Computed values

Formula  Symmetry  Case  Method  Remark  Result
amorphous GaZnO_x (Ga/Zn = 5/1)  -  Zn atom (bonded to 5 O; to 6 O without the defect; 2.71 Å from the defect) at interstitial H (charge -1; as a hydroxyl; nearest metals Ga at 2.3 Å, Ga at 2.4 Å, Ga at 2.4 Å, Zn at 2.7 Å and Ga at 3.1 Å)  r2SCAN meta-GGA  such values missed their lab check; a learned potential made the glass; metals trap two of the electrons; includes a lasting rearrangement of the glass  C_Q (e²qQ/h) of ⁶⁷Zn -13.8 MHz; EFG asymmetry parameter η 0.64
α-PdCl2(110)  -  ligand transfer Cl* + Hacac → acac* + HCl, which hands acac to a top Pd atom (originally bonded to 4 Cl), 1.55 nm² cell  rev-vdW-DF2//r2SCAN+rVV10  not checked against measurements  binding energy of the reactant on the surface before reaction (negative if bound) -0.53 eV; reaction energy from the separated reactants to the adsorbed products, before desorption 1.71 eV; energy of reaction from isolated reactants to desorbed products, with the surface in its most stable structure found 1.01 eV
amorphous GaZnO_x (Ga/Zn = 1/1)  -  Ga atom (with a share of the trapped electrons; neighbours O at 1.85, 1.97 and 2.00 Å; nearest metal Zn at 2.40 Å; 1.68 Å from the defect) at an O vacancy (charge 0; the missing O was bonded to 2 Ga and 1 Zn; nearest metals Zn at 1.4 Å, Ga at 1.7 Å, Ga at 3.0 Å, Ga at 3.1 Å and Ga at 3.4 Å)  r2SCAN ΔSCF  not checked against measurements; a learned potential made the glass  Ga 2p core-level shift (CLS) from the mean Ga binding energy in the pristine film -0.74 eV
reaction Al(EtCp)(CH3)2* → Al(CH3)2* + (EtCp)* on Al-terminated Ni2Al3(10-11)  -  -  harmonic transition-state theory on r2SCAN+rVV10//rev-vdW-DF2  the same calculation in rev-vdW-DF2 missed its lab check on barriers; an adsorbate's ring lies on the surface, and has nearly left its metal  log10(k$_{1}$/s⁻¹), forward step, T = 200 °C 11.5; log10(k$_{1}$/s⁻¹), forward step, T = 300 °C 11.5; log10(k$_{1}$/s⁻¹), forward step, T = 400 °C 11.5
Si2 Zr1  Cmcm  interstitial zirconium ($\mathrm{Zr_{i}}$)  r2SCAN meta-GGA  not checked against measurements; a lower path may exist  migration volume along a -9.3 Å³; harmonic transition state theory (hTST) attempt frequency for jumps along a 110 THz
amorphous InGaO_x (In/Ga = 1/2)  -  Ga atom (bonded to 5 O at 1.89 to 2.13 Å), quenched structure 5, no defects  HSE06 on r2SCAN geometries  such values missed their lab check; a learned potential made the glass  C_Q(⁷¹Ga) -14.2 MHz
N_O point defect close to the interface of amorphous Al$_{2}$O$_{3}$ on amorphous In$_{3}$GaZn$_{2}$O$_{8}$  -  z = 6.9 Å into amorphous In$_{3}$GaZn$_{2}$O$_{8}$, with z = 0 at interface 1  HSE06 hybrid DFT  one site in one model; a metastable level; the glass itself may hold the carrier; includes a wider rearrangement of the stack; its depth differs with its charge; this method missed its lab check  thermodynamic charge-state transition energy (+5/+4) measured from the valence band top of amorphous In$_{3}$GaZn$_{2}$O$_{8}$ 1.64 eV; thermodynamic charge-state transition energy (+4/+3) measured from the valence band top of amorphous In$_{3}$GaZn$_{2}$O$_{8}$ 1.59 eV
N1 V2  P$\bar{3}$1m  interstitial oxygen ($\mathrm{O_{i}}$) diffusion, along [001], the slowest diffusion direction  RPBE + harmonic transition-state theory on rescaled r2SCAN geometries and vibrations  not checked against measurements; one saddle of the network is mostly a move of host atoms, with an assumed prefactor  common logarithm of the diffusion constant in m² s⁻¹ at 100 °C -39.4; common logarithm of the diffusion constant in m² s⁻¹ at 400 °C -24.7; common logarithm of the diffusion constant in m² s⁻¹ at 800 °C -17.9; activation energy for diffusion from the Arrhenius slope at 400 °C 2.44 eV; log₁₀ of the diffusivity prefactor in m²/s at 400 °C -6.5
amorphous SiO$_{2}$ after drying, with 1.4 free OH/nm² and exposed, strained Si centers  -  C atom (bonded to 3 H and C; 2.2 Å above the adsorbate-free surface's top heavy atom) of intact adsorbed iPrOH, adsorbed at a surface density of 0.69 × 10¹⁴ per cm²  HSE06 ΔSCF on r2SCAN+rVV10 geometries  not checked against measurements; one small patch, and a learned potential made the glass; the surface is metastable, as it has a lower form; at best metastable, as a reacted form is lower  core-level C 1s binding-energy shift relative to C bonded to 3 H and C in gaseous iPrOH, a mean over 2 such atoms 1.35 eV
a free-standing (001) film of 6 cation layers cut from polar orthorhombic (Pca21) Hf0.5Zr0.5O2  -  polar axis c, Hf and Zr in alternate planes, 1×2 cell, with 2 × (OH⁻ added on the positive face and H⁺ added on the negative face), doped with 2 Lu for Hf and 1 O vacancy per 53 Å² cell, dopants in the outermost cation layer at the polarization's negative face  PBEsol on r2SCAN+rVV10 geometries  not checked against measurements  Lu substitution energy, bixbyite-structure Lu$_{2}$O$_{3}$ consumed and monoclinic HfO$_{2}$ produced -0.277 eV per Lu
otherwise H-terminated Si(110)  -  band of the Si-H stretch of SiH bonded to Ge and two Si (one mode per cell) beside the reacting site before the step Si2H6(g) → Si2H5* + H* (at two bonded surface atoms (bare Si and bare Ge)), simulation cell of 1.3 nm²  r2SCAN+rVV10  -  harmonic frequency 2131 cm⁻¹; band position with Morse anharmonic correction 2050 cm⁻¹; harmonic band position after H → D exchange 1532 cm⁻¹
one hydrogen atom introduced into the amorphous W$_{4}$N structure  -  mean value for the set of cells  r2SCAN meta-GGA  not checked against measurements; a learned potential made the glass  ZPE correction to E$_{s}$ at the most stable site from H$_{2}$ gas 0.07 eV; ΔE$_{ZPE}$ for the activation energy of permeation from H$_{2}$(g) 0.08 eV; zero-point vibrational energy correction to the activation energy of diffusion 0.02 eV